DFT results

With r²SCAN+rVV10 with HSE06 band edges, we obtain for a film of cubic YP (100) on cubic RbF (100) (remark: this method failed a lab check: a barrier's change between two metals on one substrate) an electron Schottky barrier of 0.656 eV and a hole Schottky barrier of 7.09 eV.
With r²SCAN+rVV10 with HSE06 band edges, we obtain for the 1L phosphorene/Ni (111) interface (remark: the sheet didn't stay whole; this method failed a lab check: a barrier's change between two contacts, against spectra) an electron Schottky barrier of 0.551 eV and a hole Schottky barrier of 0.966 eV.
With r²SCAN+rVV10 with HSE06 band edges, we obtain for HfO2 (210) (polar orthorhombic hafnia type) covered by W (110) an electron Schottky barrier of 2.21 eV.
Calculations on a film of fcc Cu (100) on PbFCl-type LaSF (001) with r²SCAN+rVV10 with HSE06 band edges (remark: this method failed a lab check: a barrier's change between two metals on one substrate) yield an electron Schottky barrier of -0.157 eV and a hole Schottky barrier of 2.51 eV.
With r²SCAN+rVV10 with HSE06 band edges, we obtain for a film of tetragonal Nb5Se4 (110) on PbFCl-type BaHCl (101) (remark: this method failed a lab check: a barrier's change between two metals on one substrate) an electron Schottky barrier of 1.35 eV and a hole Schottky barrier of 3.08 eV.
Calculations on Cmcm NbB(010) on P42/mnm MnF2(100) with r²SCAN+rVV10 with HSE06 band edges (remark: this method failed a lab check: a barrier's change between two metals on one substrate) yield an electron Schottky barrier of 2.20 eV and a hole Schottky barrier of 2.62 eV.
Calculations on a film of orthorhombic Mo2C (010) on orthorhombic Cs2P3 (001) with r²SCAN+rVV10 with HSE06 band edges (remark: this method failed a lab check: a barrier's change between two metals on one substrate) yield an electron Schottky barrier of 1.30 eV and a hole Schottky barrier of 0.0868 eV.
Calculations on a film of tetragonal Sn (100) on cuprite Cu2O (110) with r²SCAN+rVV10 with HSE06 band edges (remark: this method failed a lab check: a barrier's change between two metals on one substrate) yield an electron Schottky barrier of 0.950 eV and a hole Schottky barrier of 1.00 eV.
Calculations on a film of fcc Al (100) on cubic Mg3NF3 (100) with r²SCAN+rVV10 with HSE06 band edges (remark: this method failed a lab check: a barrier's change between two metals on one substrate) yield an electron Schottky barrier of 1.92 eV and a hole Schottky barrier of 3.56 eV.
Calculations on P41212 Ti5Si4(001) on I4/mmm Ba2SnO4(001) with r²SCAN+rVV10 with HSE06 band edges (remark: this method failed a lab check: a barrier's change between two metals on one substrate) yield an electron Schottky barrier of 0.822 eV and a hole Schottky barrier of 3.60 eV.
With r²SCAN+rVV10 with HSE06 band edges, we obtain for a film of MAX-phase Ti2GaN (0001) on perovskite GdGaO3 (110) (remark: this method failed a lab check: a barrier's change between two metals on one substrate; 4f levels left out) an electron Schottky barrier of 2.06 eV and a hole Schottky barrier of 3.76 eV.
Calculations on Fm-3m LaSe(100) on I4/mmm BaO2(001) with r²SCAN+rVV10 with HSE06 band edges (remark: this method failed a lab check: a barrier's change between two metals on one substrate) yield an electron Schottky barrier of 0.249 eV and a hole Schottky barrier of 3.61 eV.
Calculations on a film of tetragonal MoSi2 (001) on orthorhombic Ca3AsN (001), fit 2 with r²SCAN+rVV10 with HSE06 band edges (remark: this method failed a lab check: a barrier's change between two metals on one substrate) yield an electron Schottky barrier of 1.54 eV and a hole Schottky barrier of 0.0909 eV.
Calculations on a film of fcc Ag (100) on tetragonal Zn3P2 (001) with r²SCAN+rVV10 with HSE06 band edges (remark: this method failed a lab check: a barrier's change between two metals on one substrate) yield an electron Schottky barrier of 0.555 eV and a hole Schottky barrier of 0.616 eV.
With r²SCAN+rVV10 with HSE06 band edges, we obtain for P-3m1 PtTe2(0001) on Fm-3m SrF2(111) (remark: this method failed a lab check: a barrier's change between two metals on one substrate) an electron Schottky barrier of 4.17 eV and a hole Schottky barrier of 4.90 eV.
With r²SCAN with HSE06 band edges, we obtain for the Ni/SiGe (100) metal-semiconductor junction an electron Schottky barrier of 0.760 eV and a hole Schottky barrier of 0.274 eV.